| Crystal | Space group | Case | Theory | Ionization potential [eV] |
|---|---|---|---|---|
| GeHfO4 | P21/m, no. 11 | (010) facet, 3.9 Å thick film | HSE06@PBE | 9.03 |